Calculated properties

According to r²SCAN+rVV10 shifted to the HSE06 gap, trigonal InPbLiCl6 (P-31c, #163) has a RI (long-wavelength limit) of 1.92, an optical dielectric constant of 3.68, a n(589 nm) of 1.97, a zero-frequency electronic birefringence Δn(0) of 0.002, a Δn(589 nm) of 0.002 and an Abbe's number of 24.
According to DFT-r2SCAN, orthorhombic Pt3RuNb4 (Pmmm, #47) has a Re(ε) at 633 nm of 0.80 and an imaginary dielectric function ε2(633 nm) of 30.
At the r²SCAN+rVV10 level, Cs3Bi2NpS6 (C2/m) shows a size of the spin moment per neptunium atom with spin-orbit interaction included of 3.50 Bohr magnetons.
According to DFT-r2SCAN, ZrCuAg2 (Pmm2) has an unscreened free-electron (Drude) plasma energy of 4.38 eV, a smallest principal Drude plasma energy ħω_p of 3.02 eV, a lowest-energy plasmon of 10.62 eV, a −ε′/ε″ (633 nm) of 0.74, a solar absorptance at zero transmittance of 32 % and a visible light transmission (VLT) through a 10 nm film of 31 %.
At the DFT-r2SCAN level, MnNi2Pd6 (C2/m) shows a net magnetic moment μ of 0.9 μB/atom.
According to r²SCAN+U shifted to the HSE06 gap, MnNiEu2O6 double perovskite has a RI (long-wavelength limit) of 2.52, an optical dielectric constant of 6.33, a n(589 nm) of 2.97, a zero-frequency electronic birefringence Δn(0) of 0.084, a Δn(589 nm) of 0.193 and a direct absorption onset at α = 1 μm⁻¹ of 2.28 eV.
According to DFT-r2SCAN, trigonal ZnCuPt (P3m1, #156) has an absorption cross section per particle volume (C_abs/V) for a small sphere immersed in water, 400 to 700 nm of 20 μm²/μm³ and an absorption cross section per particle volume (C_abs/V) for a small sphere immersed in water, 700 to 1350 nm of 5.7 μm²/μm³.
According to DFT-r2SCAN, tetragonal AuFeSc2 (P4/mmm, #123) has a product of resistivity and electron mean free path along the least favourable axis of 14.3 ×10⁻¹⁶ Ω m² and a spin polarisation of the current of 41 %.
At the DFT-r2SCAN level, monoclinic Sc6C2O2N (C2/m, #12) shows a B0 of 153 GPa.
At the DFT-r2SCAN level, hexagonal Bi3In3Sc10 (P-62m, #189) shows a DOS at the Fermi level (SOC included) of 0.47 per eV per atom.
According to DFT-r2SCAN, rhombohedral Cr3VTa2 (R-3m, #166) has a DOS at the Fermi level (SOC included) of 0.57 per eV per atom and an atomisation energy per atom including spin-orbit effects of 5.06 eV per atom.
According to DFT-r2SCAN, orthorhombic Pd2MgSr2 (Fdd2, #43) has a CIE 1976 lightness of 81, a CIELAB a* of 0.00, a b* coordinate in CIELAB colour space of 20 and a chroma in the CIE L*a*b* colour space of 20.